DFT results

When the reaction [C2H4S2]H* + Hf(NMe2)4 → [C2H4S2]Hf(NMe2)3* + HNMe2 (Hf(NMe2)4 = tetrakis(dimethylamido)hafnium) at a full inhibitor layer of 1,2-ethanedithiol (bound by ethanedithiol + OH* → C2H5S2* + H2O; 3.3 per nm²), less one molecule per cell, on amorphous HfO2 with 6.7×10¹⁴ OH/cm² (lateral cell area 1.19 nm², under 10 Pa of gas) is calculated with transition-state theory on optB88-vdW//r²SCAN+rVV10 (remark: not checked against measurements; one patch of a glass that a learned potential made; with estimated vibrations), the log10 of the net rate per site in s⁻¹ at 150 °C, ignoring competing reactions is 2.2, the log10 of the net rate per site in s⁻¹ at 250 °C, ignoring competing reactions is 0.3 and the log10 of the net rate per site in s⁻¹ at 350 °C, ignoring competing reactions is -1.0.
When the reaction [C6H6N]* + Ir(MeCp)(chd) → MeCp* + [C6H6N]Ir(chd) (Ir(MeCp)(chd) = (1,3-cyclohexadiene)(methylcyclopentadienyl)iridium) at a full inhibitor layer of aniline (bound by aniline → C6H6N* + ½ H2; 5.4 per nm²) on clean (111) surface of copper (lateral cell area 1.48 nm², under 10 Pa of gas) is calculated with transition-state theory on r²SCAN+rVV10 (remark: not checked against measurements; a surface atom is drawn up, over an unknown barrier; an inhibitor lifts off the surface, over an unknown barrier; from a constrained structure, not a true saddle; the final products' energy is unknown; with estimated vibrations), the log10 of the net rate per site in s⁻¹ at 150 °C, ignoring competing reactions is -40.3, the log10 of the net rate per site in s⁻¹ at 250 °C, ignoring competing reactions is -32.7 and the log10 of the net rate per site in s⁻¹ at 350 °C, ignoring competing reactions is -27.6.
We ran transition-state theory on r²SCAN+rVV10 on the reaction [C3H4F3S]* + HfCl4 → Cl* + [C3H4F3S]HfCl3 at a full inhibitor layer of CF3C2H4SH (bound by CF3C2H4SH → C3H4SF3* + ½ H2; 5.7 per nm²), less one molecule per cell, on clean (0001) surface of ruthenium (lateral cell area 1.57 nm², under 10 Pa of gas) (remark: not checked against measurements; from a constrained structure, not a true saddle; the products lie above the transition state; the reference layer relaxed to a lower form; the separated products may be too high; the top may be a constrained point on the way into the layer; with estimated vibrations) and found that its log10 of the net rate per site in s⁻¹ at 150 °C, ignoring competing reactions is -2.7, its log10 of the net rate per site in s⁻¹ at 250 °C, ignoring competing reactions is -2.0 and its log10 of the net rate per site in s⁻¹ at 350 °C, ignoring competing reactions is -1.7.
We ran transition-state theory on r²SCAN+rVV10 on the reaction Mo(CO)3(cht·H)* + H2 → Mo(CO)2(cht·H)(H2)* + CO on methylated amorphous SiO2 (a model of SiOCH), with 2.8 Si-CH3 and 1.4 OH per nm², carrying the product of O-H* + Mo(cht)(CO)3 → O-Mo(CO)3(cht·H)* (1.45 nm² cell, gas at 10 Pa) (remark: not checked against measurements; an unconfirmed saddle; one patch of a glass that a learned potential made; the ligand could probably leave far faster unaided; the precursor's own reaction is doubtful; the slab may have a lower form; with estimated vibrations) and found that its log10 of the net rate per site in s⁻¹ at 150 °C, ignoring competing reactions is -10.1, its log10 of the net rate per site in s⁻¹ at 250 °C, ignoring competing reactions is -7.8, its log10 of the net rate per site in s⁻¹ at 350 °C, ignoring competing reactions is -6.2 and its log10 of the net rate per site in s⁻¹ at 450 °C, ignoring competing reactions is -5.0.
When the reaction Hf(NMe2)4 → Hf(NMe2)3* + NMe2* (Hf(NMe2)4 = tetrakis(dimethylamido)hafnium) at a full inhibitor layer of (dimethylamino)dimethyl(octyl)silane (bound by SiMe2(nOct)(NMe2) → SiC11H26N* + CH3*; 1.3 per nm²) on clean (110) surface of tungsten (lateral cell area 1.48 nm², under 10 Pa of gas) is calculated with transition-state theory on r²SCAN+rVV10 (remark: not checked against measurements; a product has no bond to the surface, and might desorb; an unconfirmed saddle; includes a rearrangement of the surface; the inhibitors move aside, over an unknown barrier; the product can fall back, so it assumes a further step that takes 1 s; with estimated vibrations), the log10 of the net rate per site in s⁻¹ at 150 °C, ignoring competing reactions is -21.6, the log10 of the net rate per site in s⁻¹ at 250 °C, ignoring competing reactions is -19.0 and the log10 of the net rate per site in s⁻¹ at 350 °C, ignoring competing reactions is -18.5.
When the reaction HfCp(NMe2)3 → C11H22HfN3* + H* (by C-H scission; HfCp(NMe2)3 = (cyclopentadienyl)tris(dimethylamido)hafnium) on bare Ir(111) (1.02 nm² cell, gas at 10 Pa) is calculated with transition-state theory on r²SCAN+rVV10 (remark: this method missed its lab check on sticking probabilities; assumes that the H is carried off; crowded by its periodic images; the adsorbed molecule has a nearly broken bond), the log10 of the net rate per site in s⁻¹ at 150 °C, ignoring competing reactions is 2.3, the log10 of the net rate per site in s⁻¹ at 250 °C, ignoring competing reactions is 3.9, the log10 of the net rate per site in s⁻¹ at 350 °C, ignoring competing reactions is 4.0 and the log10 of the net rate per site in s⁻¹ at 450 °C, ignoring competing reactions is 4.0.
We ran transition-state theory on rev-vdW-DF2//r²SCAN+rVV10 on the reaction [CH3O3S]* + Ru(tmm)(CO)3 → [CH3O3S]Ru(tmm)(CO)2* + CO (Ru(tmm)(CO)3 = tricarbonyl(trimethylenemethane)ruthenium) at a full inhibitor layer of methanesulfonic acid (bound by MeSO3H → CH3SO3* + ½ H2; 5.6 per nm²) on bare TiN(100) (1.78 nm² cell, gas at 10 Pa) (remark: not checked against measurements; its electronic state is in doubt; with estimated vibrations) and found that its log10 of the net rate per site in s⁻¹ at 150 °C, ignoring competing reactions is -20.9, its log10 of the net rate per site in s⁻¹ at 250 °C, ignoring competing reactions is -17.3 and its log10 of the net rate per site in s⁻¹ at 350 °C, ignoring competing reactions is -14.9.
We ran transition-state theory on r²SCAN+rVV10 on the reaction HfCp(NMe2)3 → Hf(NMe2)3* + C5H5* (HfCp(NMe2)3 = (cyclopentadienyl)tris(dimethylamido)hafnium) on bare Pt(111) (1.07 nm² cell, gas at 10 Pa) (remark: this method missed its lab check on sticking probabilities; a lower path may exist; crowded by its periodic images; its electronic state is in doubt; with estimated vibrations) and found that its log10 of the net rate per site in s⁻¹ at 150 °C, ignoring competing reactions is -1.2, its log10 of the net rate per site in s⁻¹ at 250 °C, ignoring competing reactions is 1.7, its log10 of the net rate per site in s⁻¹ at 350 °C, ignoring competing reactions is 3.5 and its log10 of the net rate per site in s⁻¹ at 450 °C, ignoring competing reactions is 4.0.
We ran transition-state theory on rev-vdW-DF2//r²SCAN+rVV10 on the reaction [C2H5O]* + Ru(tmm)(CO)3 → [C2H5O]Ru(tmm)(CO)2* + CO (Ru(tmm)(CO)3 = tricarbonyl(trimethylenemethane)ruthenium) at a full inhibitor layer of ethanol (bound by EtOH + OH* → C2H5O* + H2O; 3.4 per nm²), less one molecule per cell, on amorphous MoO3 surface bearing 4.1 OH groups per square nanometer, a model of the native oxide on Mo metal (lateral cell area 1.46 nm², under 10 Pa of gas) (remark: not checked against measurements; from a constrained structure, not a true saddle; one patch of a glass that a learned potential made; with estimated vibrations) and found that its log10 of the net rate per site in s⁻¹ at 150 °C, ignoring competing reactions is -16.7, its log10 of the net rate per site in s⁻¹ at 250 °C, ignoring competing reactions is -13.6 and its log10 of the net rate per site in s⁻¹ at 350 °C, ignoring competing reactions is -11.4.
When the reaction C2F3O* + H2 → C2HF3O + H* at a full inhibitor layer of CF3COOH (bound by CF3COOH → C2OF3* + O* + ½ H2; 3.9 per nm²) on clean (110) surface of molybdenum (lateral cell area 1.54 nm², under 10 Pa of gas) is calculated with transition-state theory on optB88-vdW//r²SCAN+rVV10 (remark: r2SCAN+rVV10 missed its lab check on layers' densities and losses; a lower path may exist; the loss may only thin the layer), the log10 of the net rate per site in s⁻¹ at 150 °C, ignoring competing reactions is -7.2, the log10 of the net rate per site in s⁻¹ at 250 °C, ignoring competing reactions is -4.2, the log10 of the net rate per site in s⁻¹ at 350 °C, ignoring competing reactions is -2.3 and the log10 of the net rate per site in s⁻¹ at 450 °C, ignoring competing reactions is -0.9.